- MgZn5O6 (C2): HSE06 hybrid DFT theoretical band gap Eg 2.8 eV
- CdMgGe₂AsP₃ (P1): DD-r2SCANH with spin-orbit coupling theoretical band gap Eg 2.0 eV
- CuK₂As (Cmcm): HSE06 hybrid DFT theoretical band gap Eg 1.9 eV
- SiAsS (P2/m): HSE06+D3 theoretical band gap Eg 1.4 eV